Computed values

| Crystal | Space group | Case | Theory | Remark | top zone-centre optical mode [1/cm] |
|---|---|---|---|---|---|
| CsSnAlF6 | P1 | - | PET-MAD-S 1.6+D3(BJ) (machine-learned potential) | without LO-TO splitting | 640 |
| AgAuCs2Te2 | P-6m2 | ε = +1% along [0001], all other strain components zero | r²SCAN | without LO-TO splitting | 134 |
| AuBiCaSr | F-43m | - | N12 | without LO-TO splitting | 149 |
| Ga2GeO5 | Cmcm | - | GGA-PBEsol | without LO-TO splitting | 831 |
| Pd3Sn | Pmmn | - | PET-MAD-S 1.6 (machine-learned potential) | without LO-TO splitting | 196 |
| Fr2RhF5 | P4/mmm | -1% biaxial strain in the (001) plane | r²SCAN | without LO-TO splitting | 512 |
| Au2CoRu | I-4m2 | using the RuRhAu2 cell parameters | GGA-PBEsol | without LO-TO splitting | 176 |
| SnTe4Zn3 | P-43m | - | GGA-PBEsol | without LO-TO splitting | 164 |